Calculated properties

stibnite Sb2S3 (space group Pnma), As substituting for Sb (3-fold site), 1 in 16 | HSE06+D3(BJ) | calculated maximum gap around the Fermi energy 1.663 eV | calculated energy gap between occupied and unoccupied states 1.663 eV; vs lab value: undoped Sb2S3 (orthorhombic, Pnma): band gap 1.7 eV (300 K)
orthorhombic calcium zirconium trioxide (space group No. 62), S(O) defect (4-fold site), substituted fraction x = 1/24 | DD-RSH-CAM | calculated maximum gap around the Fermi energy 5.761 eV | calculated energy gap between occupied and unoccupied states 5.761 eV
FeCo4 (space group No. 87) | DFT-HSE06 | net magnetization 2.21 μ_B/atom; vs lab value: Fe0.2Co0.8 (alloy): saturation moment per atom 1.95 μB
Ca2MgZn4Al3 (space group No. 21), Ni(Al) defect (5-fold site), substituted fraction x = 1/9 | DFT-HSE06 (remark: doubtful: it includes the strain energy of another functional's geometry) | substitution energy 0.54 eV
RaI4 (space group No. 2) | DFT-PBEsol | E_f -1.30 eV per atom
Sc5RuPd4(110) surface (space group No. 123), 6.9 Å thick film | DFT-HSE06 (remark: doubtful: it includes the strain energy of another functional's geometry) | E_surf 1.49 J/m²
ordered Ga0.75Al0.25P0.75Sb0.25(11-20) surface (space group No. 160), 9.9 Å thick film | DFT (LDA) | calculated band gap 0.55 eV
In3PSb2(11-20) surface (space group No. 164), 6.0 Å thick film | HISS | DOS near E_F (about ±0.2 eV) 0.375 states/eV per atom
CoPS (space group P21/c), (010) surface, 5.3 Å film | DFT (LDA) | E_surf 1.81 J/m²
Y3NiAl3 (space group No. 2) | DFT-HSE06 | DOS near E_F (about ±0.4 eV) 0.639 states/eV per atom
Se2S (space group P21), As substituting for Se (site 2 of 2), 1 in 24 | HSE06+D3(BJ) | calculated energy gap between occupied and unoccupied states 1.244 eV | cell spin magnetic moment 1 Bohr magnetons | highest spin moment of any atom 0.352 Bohr magnetons
delta-Pd2Al3 (space group No. 164), Be(Pd) defect, substituted fraction x = 1/18 | r²SCAN+SOC (remark: doubtful: it includes the strain energy of another functional's geometry) | substitution energy 2.13 eV